Simulation summary

MoCl3 (space group Pmmn, #59) by r2SCAN+rVV10 -> ρ 3.47 g cm⁻³, cohesive energy 3.71 eV atom⁻¹; vs experiment: MoCl3 (monoclinic): density = 3.74 g/cm³ (298 K)
Mn2B6O11 (space group P4bm, #100) by r2SCAN+U -> cell volume per atom 8.2 Å3/atom